PbIn2CrF8 (#2); r²SCAN+U; electron effective mass 0.77 m_e
RbAgI2 (Cmcm); r²SCAN+rVV10; electron effective mass 0.32 m_e
Ga2S3 (#166); r²SCAN+rVV10; electron effective mass 0.26 m_e
orthorhombic SiP2 (Pbam); r²SCAN+rVV10; electron effective mass 0.35 m_e
CdAs2 (Pna21); r²SCAN+rVV10; electron effective mass 0.26 m_e [measured: CdAs2 (I4122): electron mass 0.2 m_e]
Ag2NCl3 (C2/m); r²SCAN+rVV10; electron effective mass 4.30 m_e
NaPr2OsO6 (#14); r²SCAN; electron effective mass 12.00 m_e
Na2CaMgSb2 (Pmc21); r²SCAN+rVV10; electron effective mass 0.69 m_e
Pb(HF2)F3 (#15); r²SCAN+rVV10; electron effective mass 0.73 m_e
BaRh2Ge4S6 (#61); r²SCAN; electron effective mass 0.70 m_e
chalcopyrite CdSiP2; r²SCAN; electron effective mass 0.36 m_e
KLiMoCl6 (Cc); r²SCAN+U+rVV10; electron effective mass 47.00 m_e
NaMo3O8 (C2/m); r²SCAN+U; electron effective mass 2.10 m_e
SrMnF4 (I4/mcm); r²SCAN+U; electron effective mass 0.60 m_e
RbClO2 (#63); r²SCAN; electron effective mass 1.30 m_e
BaAgAsS4 (#82); r²SCAN+rVV10; electron effective mass 2.70 m_e
Rb2(C6HO4Cl2)2(C6H2O4Cl2)·6H2O (#2); r²SCAN+rVV10; electron effective mass 9.60 m_e
RhSbO4 (#74); r²SCAN; electron effective mass 0.85 m_e
Sr5Nb4O15 (#164); r²SCAN; electron effective mass 1.40 m_e
antifluorite Na2Te; r²SCAN+rVV10; electron effective mass 0.25 m_e
Na2Cr3Cl8 (#12); r²SCAN+U+rVV10; electron effective mass 19.00 m_e
La2SiCl2 (#164); r²SCAN+rVV10; electron effective mass 0.40 m_e
C18H24O2 (#2); r²SCAN+rVV10; electron effective mass 3.10 m_e
Rb2NaCdCl5 (#36); r²SCAN+rVV10; electron effective mass 0.52 m_e